DFT results

* Sr$_2$PbSnO (space group P4/mmm, No. 123): MACE-MPA-0 (machine-learned potential) (remark: doubtful: the cell and its end members may not have kept one structure) energy of mixing ΔE$_{mix}$ (reference states: Sr$_3$SnO and Pb$_3$SnO, both in space group Pm-3m) -71.33 meV per atom